{"compound": "an extra Co atom in amorphous InGaZnO4", "system": "mean over cells' lowest sites", "method": "r2SCAN+rVV10 on r2SCAN geometries", "remark": "not checked against measurements; a learned potential made the glass", "transition level above valence band (+3/+2) [eV]": 0.63}
{"compound": "GaInZnO₄", "space_group": "R3m", "system": "Sc on the Zn site (Sc_Zn)", "method": "DD-RSH-CAM + a hydrogenic model with r2SCAN's band mass", "remark": "less sure for a partly filled d or f shell; the host's gap may be too wide; this method missed its lab check", "transition level above valence band (+1/0) [eV]": 4.44, "transition level below conduction band (+1/0) [eV]": 0.03}